Simulation summary

With r2SCAN, we obtain for NaMgAsO₄ (I4̄) a calculated largest spacing between adjacent energy levels near the Fermi level of 4.664 eV and a calculated ε(lowest unoccupied) − ε(highest occupied) of 4.664 eV.

With SCAN+rVV10, we obtain for a scandium atom occupying a copper lattice site in chalcopyrite-type CuPN₂ (1/8 substitution) (remark: doubtful: the moment doesn't fit the electron count, so bands are partly filled on this k-mesh) a total magnetic moment per cell of 1.678 μB and a largest on-site spin moment of 0.647 μB.

With SevenNet-0 (machine-learned potential), we obtain for ordered Mg₀.₂Cd₀.₈O (I4/mmm) a K_0 of 134 GPa.

Calculations on a neutral cobalt vacancy (14-fold site) in RuCo₂Ni₃Al₆ (I4mm) (relative to the pure elements, supercell of 24 atoms) with PET-OMat-S (machine-learned potential) yield an E_form of 1.0 eV.

With r2SCAN, we obtain for a neutral rhodium-on-copper antisite (next to 8 Cu, 2 Pd and 2 Rh) in RhPdCu₆ (P4/mmm) (relative to the pure elements, supercell of 32 atoms) an E_form of 0.4 eV.

Calculations on the (10-10) surface of SrAgCu2Sb2 (P-3m1) (3.8 Å film) with WC yield a N(E) within ~0.2 eV of E_F of 0.467 states/eV per atom.

Calculations on the (112̄0) LaZrSbO₆ surface (P312) (thickness t = 10.8 Å) with HSE06 yield a surface energy σ of 1.2 J m-2.

With r2SCAN, we obtain for Ge substituting for In (site 1 of 4) in In2Ga2P3As (Pm) (1 in 8) a ΔE_sub of 1.5 eV.

Calculations on CsRb₂K₂LiBi₂ (R3̄m) with MACE-MPA-0 (machine-learned potential) yield an elastic constant C44 of 2.97 GPa, a maximum zone-centre phonon frequency ω_max of the modelled cell of 413.5 cm-1, a mixing energy relative to Rb₃K₂LiBi₂ and Cs₃K₂LiBi₂ in the R3̄m structure of -3.488 meV atom⁻¹ and a ν_VRH of 0.314.

With r2SCAN+rVV10, we obtain for Fe substituting for Al in ZnAl2O4 spinel (Fd-3m) (1 in 16) a total magnetic moment per cell of 5 μB and a largest on-site spin moment of 4.059 μB.

With HSE06, we obtain for barium orthogermanate (P2₁/m) an average bond length from Ge to its 4 closest atoms of 1.762 Å.

Calculations on a tin atom occupying a silicon lattice site (site 3 of 3) in Y₂Ir₃PtSi₄ (C222) (1/12 substitution) with PBEsol yield a N(E) within ~0.4 eV of E_F of 0.461 states/eV per atom.